Calculated properties

At the LAK on r2SCAN geometries level, a Zn atom (bonded to 4 O; 3.45 Å from the defect) at interstitial H (charge +1; as a hydroxyl; nearest metals Ga at 2.3 Å, Zn at 2.5 Å, Zn at 2.5 Å, Ga at 2.9 Å and Ga at 3.1 Å) in amorphous GaZnO_x (Ga/Zn = 2/1) (remark: such values missed their lab check; a learned potential made the glass) shows a ⁶⁷Zn quadrupolar coupling constant C_Q of 5.7 MHz.